DFT results

Task: estimate the r2SCAN meta-GGA result for W2Mn3Si (P63/mmc).
Answer: states at the Fermi level 0.45 per eV per atom

Q: What does r²SCAN+rVV10 give for Rb2PaI8 (C2/m)?
A: The energy of formation is -1.12 eV per atom.

Q: What does r2SCAN meta-GGA give for Y2MgPt3Ge4 (P-4m2)?
A: The colour CIELAB (L*) is 73, the colour CIELAB (a*) is -1, the colour CIELAB (b*) is 1 and the colour CIELAB (C*) is 2.

Q: What does r²SCAN+U give for delafossite AgFeO2 (R-3m)?
A: The mean Bader basin volume (Ag) is 18.4 Å³, the mean Bader basin volume (Fe) is 7.6 Å³ and the mean Bader basin volume (O) is 12.0 Å³.